LiBO2 (space group I-42d) was studied in DFT (r2SCAN), where its elastic shear modulus equals 120.7 GPa and its elastic modulus equals 294 GPa.
Within r2SCAN+U, RbCoO₂ (space group No. 29) is found to have a heat of formation of -1.36 eV per atom.
As measured, VO2 (P42/mnm) has a density of 4.65 g/cm³ (C4 (rutile type)). As measured, VO2 (monoclinic, P21/c) has a cohesive energy of 5.9241 eV per atom (0 K). Within DFT (PBE), vanadium dioxide(R) is found to have a density ρ of 4.62 g cm⁻³, a formation energy with respect to competing phases of 6 meV atom⁻¹, a cohesive energy Ec of 6.22 eV per atom and a DOS at EF of 0.49 per eV per atom.
Within DFT (r2SCAN), V2MnCoB4 (space group Pmm2) is found to have a heat of formation of -0.55 eV per atom.
Within DFT (r2SCAN), Mn4NiZnB4 (space group Pmm2) is found to have an elastic shear modulus of 141 GPa and an elastic modulus of 337 GPa.
Within DFT (r2SCAN), Co2InSe4 (space group Pmn21) is found to have a density ρ of 5.31 g cm⁻³, a formation energy with respect to competing phases of 114 meV atom⁻¹, a cohesive energy Ec of 3.48 eV per atom and a DOS at EF of 0.79 per eV per atom.
TlAgF₆ (space group No. 2) was studied in DFT (r2SCAN), where its density ρ equals 6.51 g cm⁻³ and its cohesive energy Ec equals 2.83 eV per atom.
germanane (germanium monohydride) (space group No. 164) was studied in r2SCAN+rVV10, where its density ρ equals 3.57 g cm⁻³, its formation energy with respect to competing phases equals 111 meV atom⁻¹ and its cohesive energy Ec equals 3.09 eV per atom.
Within r2SCAN+rVV10, TaSCl (space group P31m) is found to have a heat of formation of -1.23 eV per atom.
Within DFT (r2SCAN), PmBiO₃ (space group No. 8) is found to have a mean atomic volume of 16.9 Å³/atom.
Within DFT (r2SCAN), NaMn(SO4)F (space group C2/c) is found to have a heat of formation of -2.06 eV per atom.
Within r2SCAN+rVV10, MnI₂·2H₂O (space group No. 71) is found to have a theoretical minimum direct energy gap of 3.21 eV.
NaMn₂SbTe (space group No. 107) was studied in DFT (r2SCAN), where its theoretical minimum direct energy gap equals 1.25 eV.
Within r2SCAN+rVV10, Mn₂BiSb (space group No. 164) is found to have a mean atomic volume of 22.4 Å³/atom.
Within DFT (r2SCAN), Rb2K5Br7 (space group Immm) is found to have a net spin moment of 0.00 μB/atom.
K₂Au₂TeSe (space group No. 59) was studied in DFT (PBE), where its heat of formation equals -0.68 eV per atom.